Relaxed structures from a DFT study of Mo(C6H6)2 adsorbed on amorphous SiO2 with 4.1 Si-CH3 per nm²

They can include metastable forms and reference structures, such as a clean host or a free molecule. Learned potentials proposed many of the starting structures, and made any amorphous part.

A slab (C18H36MoO54Si29), relaxed in r2SCAN+rVV10 with the first 34 atoms held:
138
Lattice="12.0481 0 0 -0.1842 12.0409 0 0 0 32" pbc="T T F"
H 6.495 8.504 5
H 1.397 2.37 5.221
H 5.891 4.253 5.189
H 11.44 11.547 5.236
O 0.269 11.591 5.618
O 0.771 2.226 5.933
O 8.161 3.645 6.092
H 10.633 4.226 6.212
Si 6.606 3.958 6.436
Si 6.571 8.685 6.449
Si 0.771 0.764 6.654
O 7.192 10.182 6.744
H 2.94 4.14 6.884
Si 9.444 3.98 7.027
O 5.941 2.668 7.147
O 7.549 7.546 7.092
O 5.076 8.57 7.086
O 2.237 0.405 7.21
O 6.488 5.182 7.481
O 9.145 0.083 7.704
O 11.695 0.874 7.784
O 9.067 5.368 7.81
O 3.884 10.753 7.875
O 9.703 2.679 7.951
Si 7.654 6.183 7.968
Si 7.948 10.878 8
Si 3.326 0.06 8.346
Si 10.2 1.178 8.301
Si 4.285 9.267 8.312
O 8.806 9.659 8.647
O 2.967 8.441 8.835
O 6.863 11.426 9.101
O 5.329 9.28 9.562
O 2.308 11.819 9.685
Si 2.999 4.306 8.335
O 2.997 5.9 8.477
O 4.469 1.164 8.659
Si 5.357 2.517 8.666
O 4.366 3.743 8.986
O 1.779 3.634 9.171
O 7.329 6.457 9.525
Si 2.852 7.03 9.592
O 6.514 2.622 9.815
O 10.333 1.084 9.901
Si 9.221 9.484 10.204
O 1.42 6.814 10.328
O 10.7 10.048 10.439
O 11.71 3.268 10.583
O 4.146 7.03 10.585
Si 1.28 3.341 10.687
O 9.045 7.973 10.715
Si 7.104 11.455 10.712
O 9.018 3.14 10.818
Si 10.44 2.331 10.932
Si 4.986 8.396 10.917
Si 7.572 2.408 11.027
Si 7.709 7.082 10.963
Si 2.022 0.323 11.128
O 7.923 0.839 11.066
O 8.201 10.354 11.094
O 1.979 1.958 11.214
O 0.331 11.871 11.347
O 6.427 7.954 11.514
O 1.652 4.598 11.683
Si 11.456 10.619 11.744
O 5.883 11.223 11.746
Si 1.163 6.159 11.795
O 3.978 9.248 11.854
O 8.076 5.976 12.057
O 0.35 9.38 12.184
O 2.782 11.66 12.246
O 10.734 1.768 12.405
O 11.713 6.214 12.424
O 7.057 2.726 12.538
O 1.944 7.208 12.787
Si 3.381 10.308 12.93
O 10.415 11.194 12.865
H 10.424 4.308 13.157
H 8.954 3.426 13.285
Si 1.159 8.559 13.318
Si 5.993 11.196 13.408
Si 10.317 0.653 13.505
Si 8.576 5.82 13.613
C 9.505 4.23 13.738
H 7.071 9.065 13.742
H 8.302 10.318 13.712
O 6.209 0.677 13.931
O 8.756 0.967 13.851
Si 7.349 1.814 13.897
O 2.274 9.575 13.869
O 4.558 10.674 13.947
Si 11.318 6.651 13.986
O 9.726 6.948 13.991
C 7.299 10.084 14.058
H 6.3 5.398 14.427
O 0.044 8.054 14.367
H 6.741 7.089 14.584
C 7.115 6.07 14.701
H 0.355 0.704 14.782
H 9.769 3.958 14.758
H 0.05 4.421 14.785
H 3.205 6.84 14.78
C 11.343 0.823 15.02
C 11.963 5.415 15.21
H 7.281 10.111 15.15
H 11.206 1.801 15.484
C 7.132 2.755 15.461
H 6.133 3.196 15.485
H 0.881 5.768 15.585
H 4.481 8.821 15.61
H 7.853 3.541 15.656
C 3.794 6.763 15.686
H 11.08 0.059 15.754
H 7.333 5.928 15.76
H 3.263 4.688 16.051
H 11.298 5.325 16.072
C 4.531 7.881 16.147
H 7.186 2.028 16.275
C 3.835 5.54 16.401
H 0.365 7.854 16.845
C 5.318 7.771 17.32
H 1.724 9.844 17.467
C 4.617 5.431 17.578
C 0.996 7.816 17.724
H 5.875 8.628 17.681
Mo 3.191 7.19 17.85
C 5.362 6.547 18.035
H 4.641 4.499 18.13
C 1.766 8.95 18.079
H 0.495 5.762 18.227
C 1.073 6.636 18.504
H 5.954 6.47 18.94
C 2.608 8.906 19.218
H 3.207 9.77 19.483
C 1.917 6.589 19.642
C 2.682 7.726 20
H 1.983 5.683 20.232
H 3.337 7.689 20.862

A slab (C18H36MoO54Si29), relaxed in r2SCAN+rVV10 with the first 34 atoms held:
138
Lattice="12.0481 0 0 -0.1842 12.0409 0 0 0 32" pbc="T T F"
H 6.495 8.504 5
H 1.397 2.37 5.221
H 5.891 4.253 5.189
H 11.44 11.547 5.236
O 0.269 11.591 5.618
O 0.771 2.226 5.933
O 8.161 3.645 6.092
H 10.633 4.226 6.212
Si 6.606 3.958 6.436
Si 6.571 8.685 6.449
Si 0.771 0.764 6.654
O 7.192 10.182 6.744
H 2.94 4.14 6.884
Si 9.444 3.98 7.027
O 5.941 2.668 7.147
O 7.549 7.546 7.092
O 5.076 8.57 7.086
O 2.237 0.405 7.21
O 6.488 5.182 7.481
O 9.145 0.083 7.704
O 11.695 0.874 7.784
O 9.067 5.368 7.81
O 3.884 10.753 7.875
O 9.703 2.679 7.951
Si 7.654 6.183 7.968
Si 7.948 10.878 8
Si 3.326 0.06 8.346
Si 10.2 1.178 8.301
Si 4.285 9.267 8.312
O 8.806 9.659 8.647
O 2.967 8.441 8.835
O 6.863 11.426 9.101
O 5.329 9.28 9.562
O 2.308 11.819 9.685
Si 2.999 4.305 8.335
O 2.996 5.9 8.476
O 4.469 1.164 8.659
Si 5.357 2.517 8.666
O 4.366 3.743 8.986
O 1.779 3.633 9.171
O 7.326 6.458 9.524
Si 2.851 7.03 9.591
O 6.513 2.621 9.815
O 10.331 1.083 9.9
Si 9.22 9.483 10.204
O 1.419 6.814 10.326
O 10.7 10.045 10.438
O 11.71 3.266 10.582
O 4.145 7.029 10.584
Si 1.28 3.339 10.687
O 9.042 7.971 10.716
Si 7.103 11.454 10.712
O 9.017 3.138 10.819
Si 10.439 2.329 10.933
Si 4.984 8.396 10.917
Si 7.571 2.406 11.027
Si 7.706 7.081 10.963
Si 2.021 0.322 11.128
O 7.921 0.838 11.067
O 8.2 10.353 11.094
O 1.979 1.957 11.214
O 0.328 11.872 11.342
O 6.425 7.954 11.514
O 1.649 4.597 11.682
Si 11.457 10.619 11.741
O 5.882 11.22 11.746
Si 1.16 6.158 11.793
O 3.974 9.247 11.853
O 8.07 5.971 12.054
O 0.358 9.383 12.178
O 2.778 11.657 12.248
O 10.734 1.766 12.406
O 11.709 6.212 12.419
O 7.055 2.724 12.538
O 1.94 7.205 12.786
Si 3.378 10.306 12.93
O 10.416 11.192 12.864
H 10.422 4.305 13.156
H 8.952 3.423 13.282
Si 1.158 8.557 13.315
Si 5.992 11.192 13.407
Si 10.317 0.65 13.505
Si 8.571 5.816 13.61
C 9.502 4.227 13.736
H 7.072 9.061 13.737
H 8.301 10.316 13.712
O 8.756 0.963 13.849
O 6.208 0.673 13.931
Si 7.348 1.81 13.896
O 2.274 9.57 13.871
O 4.556 10.669 13.947
Si 11.311 6.651 13.981
O 9.718 6.948 13.983
C 7.298 10.08 14.056
H 6.296 5.39 14.428
O 0.035 8.055 14.358
H 6.734 7.082 14.575
C 7.11 6.065 14.697
H 0.355 0.701 14.78
H 9.764 3.955 14.756
H 0.056 4.427 14.78
H 3.106 6.636 14.788
C 11.344 0.819 15.019
H 7.279 10.105 15.149
C 11.949 5.417 15.209
H 11.207 1.797 15.485
C 7.133 2.749 15.462
H 6.13 3.181 15.493
H 4.409 8.648 15.494
H 0.854 5.779 15.607
H 7.848 3.541 15.653
C 3.703 6.601 15.69
H 11.081 0.054 15.752
H 7.329 5.929 15.757
H 11.268 5.312 16.057
C 4.455 7.737 16.08
H 3.155 4.556 16.178
H 7.198 2.022 16.276
C 3.74 5.42 16.473
H 0.322 7.881 16.816
C 5.254 7.685 17.249
H 1.747 9.842 17.379
C 4.535 5.37 17.645
H 5.824 8.556 17.555
C 0.954 7.846 17.694
Mo 3.129 7.156 17.834
C 5.295 6.503 18.032
C 1.761 8.966 18.016
H 4.555 4.471 18.25
H 0.39 5.824 18.253
C 0.996 6.686 18.506
H 5.895 6.47 18.934
C 2.603 8.926 19.155
H 3.23 9.777 19.396
C 1.841 6.644 19.642
C 2.642 7.766 19.968
H 1.882 5.751 20.256
H 3.298 7.732 20.831
